Simulation summary

Calculations on a (10-10)-oriented surface of moncheite (platinum ditelluride) (7.0 Å film) with PBE (remark: doubtful: it includes the strain energy of another functional's geometry) yield a surface energy of 0.35 J/m².
With SevenNet-l3i5 (machine-learned potential), we obtain for HfZrCoNi3Si4 in P2, monoclinic a bulk modulus of 192 GPa.
Calculations on a neutral Al vacancy defect (v_Al) (site 2 of 3) in ordered Ga0.4Al0.6Sb in Cm, monoclinic (30-atom cell) with PBE (remark: doubtful: the moment doesn't fit the electron count, so bands are partly filled on this k-mesh) yield a net spin moment of the cell of 0.533 μB and a largest spin moment on one atom of 0.045 μB.
Calculations on a neutral P-on-As antisite in CaFe2PAs in I4mm (25-atom cell) with PBEsol yield a mean outward shift of the defect site's first shell of neighbours of -0.037 Å and a largest shift of a host atom of 0.038 Å.
Calculations on a (11-20)-oriented surface of NaNCO in R3m, rhombohedral (6.9 Å film) with HSE06@PBE yield an ionization potential of 7.18 eV.
Calculations on the (001) surface of B20 MnSi in P213 (9.0 Å film) with PBE yield a mean distance to the nearest neighbour of 2.333 Å, a distance between the film's outermost nuclei of 7.626 Å and a shortest distance between two atoms of 2.293 Å.
Calculations on the (110) surface of half-Heusler LiInSn in F-43m (7.1 Å film) with PBEsol yield a work function of 4.19 eV.
Calculations on F substituting for O (site 5 of 5) in Y2GeSiO7 in Cm (1 in 21) with PBE yield a substitution energy of 1.65 eV.